First-principles data

* La₂PdPtGa₂N₂ (P2₁/m): PET-OMat-S (machine-learned potential) atomic volume 18 Å³/atom
* Ba2TlSbO6 (Fm-3m): HSE06 atomic volume 15 Å³/atom
* UPt₂In intermetallic (Fm-3m): MACE-MPA-0 (machine-learned potential) (remark: not the ground state) atomic volume 20 Å³/atom
* NiCu₆Al intermetallic (P4/mmm): EAM (force field) atomic volume 12 Å³/atom